{"formula": "gas-phase metathesis of Ti(CH3)Cl3 with SiH3N(CH3)2 to form Ti(N(CH3)2)(CH3)Cl2 and SiH3Cl", "xc": "transition-state theory with Eckart tunneling on ωB97M-V//ωB97X-D3(BJ)", "remark": "not checked against measurements", "log10 of the rate constant in cm³ molecule⁻¹ s⁻¹ (100 °C, high-pressure limit)": -21.2, "log10 of the rate constant in cm³ molecule⁻¹ s⁻¹ (200 °C, high-pressure limit)": -20.1, "log10 of the rate constant in cm³ molecule⁻¹ s⁻¹ (300 °C, high-pressure limit)": -19.4, "log10 of the rate constant in cm³ molecule⁻¹ s⁻¹ (400 °C, high-pressure limit)": -18.8}
{"formula": "amorphous InGaZnO_x (In/Ga/Zn molar ratio 1/1/4)", "case": "In atom (bonded to 4 O; to 5 O without the defect; 2.61 Å from the defect) at an O vacancy holding two H (charge +2; as one H on metal and a hydroxyl; the missing O was bonded to 1 In, 1 Ga and 2 Zn; nearest metals Ga at 1.9 Å, Zn at 2.0 Å, In at 2.6 Å, Ga at 3.3 Å and Zn at 3.5 Å)", "xc": "HSE06 on r2SCAN geometries", "remark": "such values missed their lab check, which had only other elements; a learned potential made the glass; the structure isn't a minimum in HSE06", "quadrupole coupling C_Q of ¹¹⁵In [MHz]": 316}